LAK on r2SCAN geometries run on In-Ga-Zn oxide (amorphous, 3:1:1 metal atomic ratio), Ga atom (bonded to 5 O; to 4 O without the defect; 3.27 Å from the defect) at an O vacancy holding one H (charge -1; as H on metal; the missing O was bonded to 2 In and 1 Zn; nearest metals Ga at 1.1 Å, Zn at 1.8 Å, Zn at 2.0 Å, In at 3.3 Å and Zn at 3.4 Å) (remark: such values missed their lab check; a learned potential made the glass; it may ionize in a larger cell; metals trap two of the electrons, and in HSE06 such forms are almost never as stable as charge +1) finished: ⁷¹Ga QCC (C_Q) = 25.1 MHz
r2SCAN-D4//ωB97X-D3(BJ) run on gas-phase dissociative ionization e⁻ + BH(NEt2) → B(NEt2)⁺ + H + 2 e⁻ (remark: not checked against measurements) finished: thermodynamic threshold energy at 0 K = 10.78 eV
HSE06 ΔSCF on r2SCAN+rVV10 geometries run on pristine surface of amorphous InGaZnO₄, Ga atom (bonded to 3 Cl, and to 2 O of the surface) of intact adsorbed GaCl3, coverage 0.86 per nm² (remark: its lab check passed, but had no case like this; one small patch, and a learned potential made the glass; partly dissociated, with a bond stretched by over 18%; its calibration, in a metal, may not carry over) finished: Ga 2p3/2 core ionization energy (relative to the vacuum level of the surface with no adsorbate, calibrated using one experimental peak) = 1124.18 eV
r2SCAN+rVV10 run on VN(001)/P4mm-PbTiO₃(001)/VN(001) capacitor under short-circuit boundary conditions, 17 cation planes thick, ending in TiO2, rock-salt VN strained to fit the film, abrupt single-domain model (remark: not checked against measurements; the electrode is strained by up to 5.3%; sensitive to the k-mesh; carriers spilled into the film in r2SCAN+rVV10, so barriers and fields reflect a pinned band edge, not the interface) finished: Ez in the film (+z along the out-of-plane polarization) = -1.8 MV/cm
DFT-r2SCAN run on tetragonal (P42/nmc) Hf₀.₅Zr₀.₅O₂:Ga with Ga at a cation-site fraction of 6.25% and compensating V_O at an O-site fraction of 1.56%, stress-free, one quasi-random Hf15Zr15Ga2O63 cell (remark: not checked against measurements; the tetragonal cell is distorted, and is tetragonal only on average) finished: average high-frequency dielectric constant ε∞ = 4.82
HSE06 on r2SCAN geometries run on In-Ga-Zn oxide (amorphous, 4:1:1 metal atomic ratio), In atom (bonded to 5 O; to 6 O without the defect; 2.26 Å from the defect) at an O vacancy (charge 0; the missing O was bonded to 2 In and 2 Ga; nearest metals Ga at 1.5 Å, Ga at 1.7 Å, In at 2.3 Å, In at 2.4 Å and Ga at 3.4 Å) (remark: such values missed their lab check, which had only other elements; a learned potential made the glass; the structure isn't a minimum in HSE06) finished: ¹¹⁵In C_Q = 126 MHz
non-spin-polarized r2SCAN+rVV10//rev-vdW-DF2 in VASP run on the reaction cyclo[CH(O)CHCHCHCH]* → (Cp)* + O* on Ir(111) (remark: the same calculation in rev-vdW-DF2 missed its lab check; these minima needn't be the lowest) finished: forward energy barrier measured from the nearest reactant-side minimum along the reaction path = 1.056 eV, reverse activation energy relative to the adjacent product-side local minimum = 1.546 eV
LC-ωPBE-D3(BJ)/SMD//B3LYP-D4 run on aqueous Ga-N scission with H₃PO₄ as the etching species (GaCl₂(H₂O)-NH₂ cluster for GaN), 3 further explicit waters, etchant at 1 mol/L, a path on which the metal first binds the new group (remark: this method missed its lab check; in ωB97M-V/SMD it lies below a neighboring minimum, so is no barrier from that side; includes the metal's uptake of water; the metal may hold too few waters) finished: relative Gibbs energy of TS1 (Ga-O formation, 25 °C, separated reactants taken as zero) = 22.2 kJ mol⁻¹
DFT-r2SCAN run on zincite (zinc oxide), Zn-site Bi, charge +3, atom: Zn with 3 O at 1.90 to 1.91 Å, 5.3 Å from the defect finished: Zn Bader charge q (ground state) = 1.23 e, change in Zn Bader charge relative to the perfect crystal = -0.04 e
TASK run on a-Al₂O₃/a-SiO₂ interface with a nearby oxygen vacancy, 4.4 Å into the amorphous Al2O3 from interface 1, at a site bonded to 3 Al (remark: one site in one model; includes a wider rearrangement of the stack; the same calculation in HSE06 missed its lab check) finished: defect effective U parameter centered on charge state 0 = 2.22 eV
r2SCAN with semicore states run on In-Ga-Zn oxide (amorphous, 2:1:2 metal atomic ratio), O atom (bonded to 1 In and 2 Ga at 1.83 to 2.37 Å), defect-free, quenched sample 3 (remark: such values missed their lab check; a learned potential made the glass) finished: C_Q(¹⁷O) = 5.61 MHz
r2SCAN+rVV10 run on one Sb atom on free-standing monolayer 1H-MoS2 with a 21.8° tilt boundary of pentagons and heptagons, with Mo-Mo bonds, where it lands finished: Bader charge of Sb = 0.84 e, Sb magnetic moment (Hirshfeld) = 0.00 μ_B, total magnetic moment = 1 μ_B, shortest Sb-S distance = 2.59 angstrom, shortest Sb-Mo distance = 2.82 angstrom
transition-state theory on rev-vdW-DF2//r2SCAN+rVV10 run on amorphous Si3N4 with 4.3 F and 4.3 NH per nm², reaction N-H* + MoF6 → N-MoF5* + HF, 1.16 nm² cell, gas at 10 Pa (remark: not checked against measurements; its edge-sharing tetrahedra may be unusually reactive; one patch of a glass that a learned potential made; the slab has a lower form; with estimated vibrations) finished: EA (Arrhenius) for volatile product desorption at 250 °C = 0.33 eV, base-10 logarithm of the product desorption rate constant in s⁻¹ at 250 °C = 13.0
harmonic transition-state theory on rev-vdW-DF2 run on the reaction RuF5* + SiI3* → RuF4* + SiFI3* on Ru/Si-terminated CsCl-type RuSi(110) (remark: this method missed its lab check on barriers; only an estimate, as no saddle converged; further bonds break past the saddle) finished: log10 of the forward rate coefficient in s⁻¹ per surface site at 200 °C, for unit coverages of the reactants = 4.7, log10 of the forward rate coefficient in s⁻¹ per surface site at 300 °C, for unit coverages of the reactants = 5.7, log10 of the forward rate coefficient in s⁻¹ per surface site at 400 °C, for unit coverages of the reactants = 6.3, base-10 logarithm of the per-site reverse rate constant in s⁻¹ at 300 °C and unit coverages = 10.0
r2SCAN+rVV10 run on otherwise H-covered Si(001)-2×1 with unrebonded SB steps, reaction SiH2(g) → SiH2* (addition to dangling bonds; the Si atom bridges the two sites) at two neighbouring atoms of a step's edge (bare Si and bare Si), 4.73 nm² cell (remark: its electronic state is in doubt) finished: ΔE_ZPE of the intrinsic activation barrier (adsorbed state → TS) = -0.03 eV
transition-state theory on HSE06-D3(BJ)//r2SCAN+rVV10 run on otherwise clean GaN(10-10), strained by −3.0% in its plane, reaction H* + H* → H2(g) (recombinative desorption) at two bonded surface atoms (Ga-H and N-H), 1.24 nm² cell (remark: r2SCAN+rVV10 missed its lab check on barriers) finished: decadic logarithm of the kinetic constant for passing over the barrier, k in s⁻¹, at 700 °C = 0.4, decadic logarithm of the kinetic constant for passing over the barrier, k in s⁻¹, at 900 °C = 2.7, decadic logarithm of the kinetic constant for passing over the barrier, k in s⁻¹, at 1100 °C = 4.3